Calculated properties

Q: What does r2SCAN+rVV10 give for HfCl (#166)?
A: The bulk modulus B is 48 GPa.

Task: estimate the hybrid DFT (HSE06) result for AlSiTe (#166).
Answer: calculated smallest direct gap 1.93 eV and calculated E_gap with SO coupling 1.44 eV

Task: estimate the r2SCAN+U result for BaNpO4 (Pbcm).
Answer: elastic shear modulus 43 GPa and modulus of elasticity in tension 112 GPa

Task: estimate the BEEF-vdW, on RPBE's structures result for a (101)-oriented γ-ZrH surface.
Answer: energy of adsorption E_ad of oxygen at the BEEF-vdW level -3.55 eV